Calculations on the reaction Mo(NMe2)4 → Mo(NMe2)3* + NMe2* (Mo(NMe2)4 = tetrakis(dimethylamido)molybdenum) on clean W(110) (1.13 nm² cell, gas at 10 Pa) with transition-state theory on r2SCAN+rVV10 (remark: this method missed its lab check on sticking probabilities; a higher saddle may lie on the way; a lower, reacted state exists; other bonds change too) yield a log10 of the back-reaction rate constant in s⁻¹ at 250 °C of 3.6 and a log10 of the reactive uptake coefficient at 250 °C of 0.0.
Calculations on the reaction O-H* + BCl3 → O-BCl2* + HCl on amorphous Al2O3 with 7.2 OH per nm² (1.11 nm² cell, gas at 10 Pa) with transition-state theory on ωB97M-V//r2SCAN+rVV10 (remark: r2SCAN+rVV10 missed its lab check on sticking probabilities; a lower path may exist; one patch of a glass that a learned potential made; other bonds change too; the saddle may be that of another motion; the slab has a lower form; with estimated vibrations) yield a log10 of the back-reaction rate constant in s⁻¹ at 250 °C of 8.3 and a log10 of the reactive uptake coefficient at 250 °C of 0.0.
With transition-state theory on ωB97M-V//r2SCAN+rVV10, we obtain for the reaction O-H* + MoOCl4 → O-MoOCl3* + HCl on a-Ta<sub>2</sub>O<sub>5</sub> (4.7 OH/nm²) (1.27 nm² cell, gas at 10 Pa) (remark: r2SCAN+rVV10 missed its lab check on sticking probabilities; a lower path may exist; a proton moves first, over the path's highest saddle; one patch of a glass that a learned potential made; other bonds change too; the slab has a lower form) a log10 of the back-reaction rate constant in s⁻¹ at 250 °C of 5.7 and a log10 of the reactive uptake coefficient at 250 °C of 0.0.
Calculations on the reaction Hf(NO3)4 → HfN4O12* (with its ring open) at a full inhibitor layer of butanethiol (bound by BuSH → C4H9S* + ½ H2; 5.7 per nm²), less one molecule per cell, on clean Ru(0001) (1.57 nm² cell, gas at 10 Pa) with transition-state theory on optB88-vdW//r2SCAN+rVV10 (remark: not checked against measurements; from a constrained structure, not a true saddle; the inhibitors move aside, over an unknown barrier; the top may be a constrained point on the way into the layer; with estimated vibrations) yield a log10 of the back-reaction rate constant in s⁻¹ at 250 °C of 3.0 and a log10 of the reactive uptake coefficient at 250 °C of 0.0.
With transition-state theory on rev-vdW-DF2//r2SCAN+rVV10, we obtain for the reaction aniline → NHPh* + H* (by N-H scission, opening one of the surface's Si-N bonds) on a-Si<sub>3</sub>N<sub>4</sub> with an areal density of 4.3 per nm² for NH<sub>2</sub> and 4.3 per nm² for NH (1.16 nm² cell, gas at 10 Pa) (remark: this method missed its lab check on sticking probabilities; its edge-sharing tetrahedra may be unusually reactive; one patch of a glass that a learned potential made; the slab has a lower form) a log10 of the back-reaction rate constant in s⁻¹ at 250 °C of 0.8.
Calculations on the reaction WCl5 → WCl4* + Cl* at a full inhibitor layer of acetylacetone (enol) (bound by Hacac → C5H7O2* + ½ H2; 3.4 per nm²), less one molecule per cell, on bare TiN(100) (1.78 nm² cell, gas at 10 Pa) with transition-state theory on optB88-vdW//r2SCAN+rVV10 (remark: not checked against measurements; from a constrained structure, not a true saddle; its electronic state is in doubt; with estimated vibrations) yield a log10 of the back-reaction rate constant in s⁻¹ at 400 °C of 2.9.
Calculations on the reaction Hf(NMe2)4 → C8H23HfN4* + H* (by C-H scission; Hf(NMe2)4 = tetrakis(dimethylamido)hafnium) at a full inhibitor layer of bis(dimethylamino)dimethylsilane (bound by SiMe2(NMe2)2 → SiC6H17N2* + ½ H2; 2.0 per nm²) on clean Mo(110) (1.54 nm² cell, gas at 10 Pa) with transition-state theory on optB88-vdW//r2SCAN+rVV10 (remark: not checked against measurements; a product has no bond to the surface, and might desorb; an unconfirmed saddle; the inhibitors move aside, over an unknown barrier; with estimated vibrations) yield a log10 of the back-reaction rate constant in s⁻¹ at 250 °C of 5.7.
With transition-state theory on optB88-vdW//r2SCAN+rVV10, we obtain for the reaction O-H* + Ir(acac)3 → O-Ir(acac)2* + Hacac (Ir(acac)3 = tris(acetylacetonato)iridium) at a full inhibitor layer of (dimethylamino)trimethylsilane (bound by SiMe3(NMe2) + H* → SiC3H9* + C2H7N; 0.7 per nm²) on methylated amorphous SiO2 (a model of SiOCH), with 2.8 Si-CH3 and 1.4 OH per nm² (1.45 nm² cell, gas at 10 Pa) (remark: not checked against measurements; one patch of a glass that a learned potential made; the slab may have a lower form; with estimated vibrations) a log10 of the back-reaction rate constant in s⁻¹ at 250 °C of 4.8, an Arrhenius activation energy of the gaseous product's desorption step, 250 °C of 1.77 eV and a base-10 logarithm of the product desorption rate constant in s⁻¹ at 250 °C of 0.8.
With transition-state theory on HSE06-D3(BJ)//r2SCAN+rVV10, we obtain for the reaction O-H* + TiCl4 → O-TiCl3* + HCl on Cu<sub>2</sub>O(100) with 5.6 bridging OH/nm² (model of native copper oxide) (1.43 nm² cell, gas at 10 Pa) (remark: r2SCAN+rVV10 missed its lab check on sticking probabilities; other bonds change too; with estimated vibrations) a log10 of the back-reaction rate constant in s⁻¹ at 250 °C of 3.3.
With transition-state theory on HSE06-D3(BJ)//r2SCAN+rVV10, we obtain for the reaction WCl5 → WCl4* + Cl* on a-HfO<sub>2</sub> (6.7 OH/nm²) (1.19 nm² cell, gas at 10 Pa) (remark: r2SCAN+rVV10 missed its lab check on sticking probabilities; a higher saddle may lie on the way; one patch of a glass that a learned potential made; other bonds change too) a log10 of the back-reaction rate constant in s⁻¹ at 250 °C of 2.8.
With transition-state theory on r2SCAN+rVV10, we obtain for the reaction Ru(tmm)(CO)3 → Ru(tmm)(CO)2* + CO* (Ru(tmm)(CO)3 = tricarbonyl(trimethylenemethane)ruthenium) at a full inhibitor layer of (dimethylamino)trimethylsilane (bound by SiMe3(NMe2) → SiC3H9* + C2H6N*; 1.3 per nm²) on bare C54 TiSi<sub>2</sub>(001) surface (1.57 nm² cell, gas at 10 Pa) (remark: not checked against measurements; from a constrained structure, not a true saddle; the inhibitors move aside, over an unknown barrier; the slab has a lower form; with estimated vibrations) a log10 of the back-reaction rate constant in s⁻¹ at 250 °C of 11.3 and a log10 of the forward turnover frequency in s⁻¹ at 250 °C, neglecting the reverse reaction of 4.2.
With transition-state theory on optB88-vdW//r2SCAN+rVV10, we obtain for the reaction Hf(NEtMe)4 → Hf(NEtMe)3* + NEtMe* (Hf(NEtMe)4 = tetrakis(ethylmethylamido)hafnium) at a full inhibitor layer of ethanol (bound by EtOH → C2H5O* + ½ H2; 4.7 per nm²), less one molecule per cell, on bare Cu(111) (1.48 nm² cell, gas at 10 Pa) (remark: not checked against measurements; a product has no bond to the surface, and might desorb; from a constrained structure, not a true saddle; includes a rearrangement of the surface; the inhibitors move aside, over an unknown barrier; with estimated vibrations) a log10 of the back-reaction rate constant in s⁻¹ at 250 °C of 3.1.